Calculated properties

r2SCAN+rVV10 on rev-vdW-DF2 geometries predicts that an ordered monolayer of the thiol C7H8S (R-SH → RS* + ½ H2, R = benzyl) on clean Mo(110) (4.77 molecules per nm², 2 per cell) (remark: not checked against measurements) has a reaction energy per molecule relative to the uncoated surface and gas-phase molecules (negative = favorable) of -2.97 eV and a WF of the uncoated surface of 4.77 eV.
ωB97M-V//ωB97X-D3(BJ) gives the reactant complex of the gas-phase ligand exchange NbBr5 + Al(N(CH3)2)3 → Nb(N(CH3)2)Br4 + Al(N(CH3)2)2Br (singlet) (remark: not checked against measurements) a H(298 K) − ΣH(free reactants, 298 K) of -37.6 kJ mol⁻¹.
LC-ωPBE-D3(BJ)/SMD//B3LYP-D4 predicts that the acid-hydrolytic rupture of the Si–N linkage of Si(NHSiH$_{3}$)(OH)$_{2}$-NHSiH$_{3}$ (a molecular model of silicon nitride) by H$_{3}$O⁺ in aqueous media (3 further explicit waters, etchant at 1 mol/L, associative path) (remark: this method missed its lab check) has a relative Gibbs energy of TS1 (Si-O formation, 25 °C, separated reactants taken as zero) of 48.2 kJ mol⁻¹, a G$_{rel}$ of the 3rd intermediate (adduct, T = 25 °C, zero at isolated reactants) of 45.1 kJ mol⁻¹ and a ΔG(INT4) vs. separated reactants (adduct, 25 °C) of -5.1 kJ mol⁻¹.
r2SCAN+rVV10 gives the band of the bend of OH bonded to B (mixed with the B-O stretch of OH bonded to B; one mode per cell) at the reacting site after the step B-O-H* + Hf(NMe2)4 → B-O-Hf(NMe2)3* + HNMe2 (earlier: BCl3 binds at O-H and loses Cl as HCl, then H2O replaces the grafted group's Cl with OH, releasing HCl (twice)) on low-cristobalite SiO$_{2}$(101) (single-silanol coverage: 4.9 nm⁻²) (1.6 nm² cell) (remark: such values missed their lab check in r2SCAN+rVV10; the product may have lower forms) a vibrational frequency in the harmonic approximation of 1057 cm⁻¹.